{"formula": "V2WBr12", "sg": "C2/m, monoclinic", "xc": "r2SCAN+U+rVV10", "hole mass m_h at 30 degrees from [10−1] [m₀]": 1.2, "m_h* along b [m₀]": 2.9, "hole mass m_h at 4 degrees from [101] [m₀]": 3.0}
{"formula": "Sr6YMn(BO3)6", "sg": "P-1, triclinic", "xc": "r2SCAN+U", "effective hole mass along a direction tilted 9° from the c axis [m₀]": 7.3, "m_h* (17° from a*) [m₀]": 26}
{"formula": "BaSr2F6", "sg": "I4/mmm, tetragonal", "xc": "r²SCAN", "valence-band hole effective mass within the ab plane [m₀]": 4.3, "c-axis hole effective mass [m₀]": 12}
{"formula": "Gd2W2O9", "sg": "P-1, triclinic", "xc": "r²SCAN", "effective hole mass along a direction 16 degrees from the crystallographic b axis [m₀]": 2.5, "m_h* (16° from a*) [m₀]": 8.4}
{"formula": "K2SrPa2O7", "sg": "I4/mmm", "xc": "r²SCAN", "valence-band hole effective mass within the ab plane [m₀]": 4.2, "c-axis hole effective mass [m₀]": 11}
{"formula": "LiNd6O4(BO3)3F2", "sg": "C2/c, monoclinic", "xc": "r²SCAN", "c-axis hole effective mass [m₀]": 7.3, "m_h* (⊥ bc plane) [m₀]": 21, "m_h* along b [m₀]": 27}
{"formula": "Rb2Hg2PdCl8", "sg": "C2/m", "xc": "r2SCAN+rVV10", "effective hole mass along a direction tilted 2° from the c axis [m₀]": 4.9, "m_h* along b [m₀]": 8.9, "m_h* (2° from a*) [m₀]": 34}
{"formula": "Tl5BrCl4", "sg": "R-3m", "xc": "r2SCAN+rVV10", "valence-band hole effective mass within the ab plane [m₀]": 0.47, "c-axis hole effective mass [m₀]": 0.49}
{"formula": "Pb4Bi2S7", "sg": "R-3m", "xc": "r2SCAN+rVV10", "valence-band hole effective mass within the ab plane [m₀]": 0.55, "c-axis hole effective mass [m₀]": 22}
{"formula": "In12Ga4Ir2O15", "sg": "Pnn2, orthorhombic", "xc": "r²SCAN", "m_h* along b [m₀]": 1.5, "hole eff. mass (a direction) [m₀]": 2.8, "c-axis hole effective mass [m₀]": 5.7}
{"formula": "RbKTl2I4", "sg": "P2/m, monoclinic", "xc": "r2SCAN+rVV10", "effective hole mass along a direction tilted 6° from the normal to the a–b plane [m₀]": 1.5, "m_h* along b [m₀]": 2.8, "effective mass of holes at 6° to the a-axis [m₀]": 3.1}
{"formula": "NiRuS4", "sg": "P21/c, monoclinic", "xc": "r²SCAN", "effective hole mass along a direction tilted 7° from the normal to the a–b plane [m₀]": 0.61, "m_h* along b [m₀]": 0.67, "effective mass of holes at 7° to the a-axis [m₀]": 0.93}
{"formula": "C18H10Cl2O2", "sg": "P-1", "xc": "r2SCAN+rVV10", "effective mass of holes at 24° to the ac-plane normal [m₀]": 3.1, "hole mass m_h at 4 degrees from [011] [m₀]": 5.3, "m_h* (13° from a*) [m₀]": 24}
{"formula": "CuPdF4", "sg": "P21/c, monoclinic", "xc": "r²SCAN", "effective hole mass along a direction tilted 10° from the normal to the a–b plane [m₀]": 6.5, "m_h* along b [m₀]": 9.7, "effective mass of holes at 10° to the a-axis [m₀]": 15}
{"formula": "Cu4NiSi2S7", "sg": "P1, triclinic", "xc": "r²SCAN", "effective hole mass along a direction tilted 44° from the c axis [m₀]": 0.37, "effective mass of holes at 12° to the ac-plane normal [m₀]": 0.99, "effective mass of holes at 45° to the a-axis [m₀]": 7.0}
{"formula": "α-SeO2", "xc": "r2SCAN+rVV10", "valence-band hole effective mass within the ab plane [m₀]": 1.6, "c-axis hole effective mass [m₀]": 2.0}
{"formula": "Fe6OF11", "sg": "Amm2, orthorhombic", "xc": "r2SCAN+U", "hole eff. mass (a direction) [m₀]": 6.5}
{"formula": "Ac2SiBr2", "sg": "P-3m1, trigonal", "xc": "r2SCAN+rVV10", "valence-band hole effective mass within the ab plane [m₀]": 0.75, "c-axis hole effective mass [m₀]": 44}
{"formula": "MgCr3(SO4)3(SeO4)3", "sg": "P1", "xc": "r2SCAN+U", "m_h* (17° from a*) [m₀]": 15, "effective hole mass along a direction 5 degrees from the crystallographic b axis [m₀]": 21, "effective hole mass along a direction tilted 16° from the normal to the a–b plane [m₀]": 30}
{"formula": "C10H10Br2Cl4N2O2U", "sg": "C2/m, monoclinic", "xc": "r2SCAN+rVV10", "effective hole mass along a direction tilted 7° from the c axis [m₀]": 15, "m_h* along b [m₀]": 38, "m_h* (7° from a*) [m₀]": 40}
{"formula": "Cs2SiB4O9", "sg": "C2, monoclinic", "xc": "r²SCAN", "m_h* (3° from a*) [m₀]": 6.2}
{"formula": "monoclinic ErO(OH)", "xc": "r²SCAN", "hole eff. mass (a direction) [m₀]": 0.84, "m_h* along b [m₀]": 1.4, "out-of-plane hole effective mass (⊥ ab) [m₀]": 19}
{"formula": "monoclinic Cd3TeO6", "xc": "r²SCAN", "effective hole mass along a direction tilted 13° from the c axis [m₀]": 3.4, "m_h* perpendicular to that direction [m₀]": 3.1}
{"formula": "CoV2Se4", "sg": "C2/m, monoclinic", "xc": "r²SCAN", "m_h* along b [m₀]": 0.53, "effective hole mass along a direction tilted 3° from the c axis [m₀]": 0.58, "m_h* (3° from a*) [m₀]": 1.6}